DFT (PBEsol) predicts that SrAuPdSi2 in I-4m2 has an atomic volume of 18.7 Å^3/atom.

DFT (r2SCAN) predicts that ScTaTi2P2 in I4mm has an atomic volume of 15.5 Å^3/atom.

hybrid DFT (HSE06) predicts that Co2Zn2Ge in P-3m1 (-0.8% uniaxial strain along [11-20]) has a near-Fermi-level density of states (DOS, window half-width ≈ 0.2 eV) of 0.372 states/eV per atom, a strain energy of 0.499 meV per atom and a σ_uniaxial (tensile > 0) of -1.469 GPa.

hybrid DFT (HSE06) gives Cu2CdSiSeTe3 in Cm (-2% axial strain in the [100] direction) a theoretical energy gap of 1.29 eV.

vdW-DF-C09 gives NaScS2 in P-3m1 (remark: without LO-TO splitting) a maximum zone-center phonon frequency (no LO-TO splitting) of 361 cm-1.

sX-LDA gives WSn2S5Te in P3m1 a theoretical energy gap of 0.00 eV.

PET-OMAD-S (machine-learned potential) gives Ga4Bi3As in R3m an atomic volume of 29.3 Å^3/atom.

DFT (PBEsol) predicts that HfPdZnSi2 in I-4m2 has an ab-plane ρ × λ of 22.18 10⁻¹⁶ Ω m², a ρ_0λ along c of 31.31 10⁻¹⁶ Ω m², a Poisson's ratio (Voigt–Reuss–Hill average) of 0.348, a polycrystalline P-wave velocity of 5.060 km s⁻¹, a speed of sound (shear waves, polycrystal) of 2.443 km s⁻¹ and a Debye temperature from elastic constants of 331.1 K.

DD-r2SCANH gives Cs2GaCl5 in I4mm a theoretical energy gap of 7.18 eV.

DFT (r2SCAN) gives B5AlP4As2 in P3m1 a near-Fermi-level density of states (DOS, window half-width ≈ 0.4 eV) of 0.055 states/eV per atom.

evGW0@r2SCAN gives Rb2AuLiSe2 in C2/m a theoretical direct band gap of 3.783 eV.

PET-OMat-S (machine-learned potential) gives Hf2TaNbC4 in P2/m a bulk modulus B_0 of 263 GPa.

DFT (r2SCAN) gives RuAl2 in I4/mmm (+0.75% uniaxial strain along [001]) a strain averaged over the two transverse directions of -0.205 %.

HSEsol predicts that CaZn2AlSi in Imm2 has a lowest Γ-point phonon frequency excluding acoustic modes (imaginary reported as negative) of 114.1 cm-1.

SevenNet-0 (machine-learned potential) predicts that Ga4Al3PAs6 in R3m (+3% axial strain in the [0001] direction) has a lowest Γ-point phonon frequency excluding acoustic modes (imaginary reported as negative) of 33.85 cm-1.

DFT (PBEsol) gives Ag2ZnSiSTe3 in Cm (same cell size and shape as Ag2CdSiSTe3) (remark: without LO-TO splitting) a maximum zone-center phonon frequency (no LO-TO splitting) of 406 cm-1.

hybrid DFT (HSE06) gives Ti2RuMoN4 in P-6m2 (remark: doubtful: it includes the strain energy of another functional's geometry) a formation energy from the elements of -0.65 eV per atom.

DFT (PBEsol) gives KAsTe2 in R3m a theoretical direct band gap of 1.117 eV.

r2SCAN+D3(BJ) predicts that rock salt CaO in Fm-3m (-0.8% axial strain in the [110] direction) has a strain energy of 0.554 meV per atom and a σ_uniaxial (tensile > 0) of -1.636 GPa.

SOGGA predicts that Rh4Cu in I4/m has a formation energy from the elements of 0.05 eV per atom.

PET-OMAD-S (machine-learned potential) gives CsRbH4N2 in Pm a formation energy from the elements of -0.40 eV per atom.

optB86b-vdW gives Sc2NiAl in Pmm2 an atomic volume of 17.5 Å^3/atom.

MS2 gives Pb2AlTaO6 in Fm-3m (-2% (001) biaxial strain) a theoretical direct band gap of 2.478 eV.

r2SCAN+D3(BJ) predicts that Cu4Zn2Si2Se5S3 in P1 (strained +6.75% in shear between [001] and [100]) has a theoretical energy gap of 1.23 eV.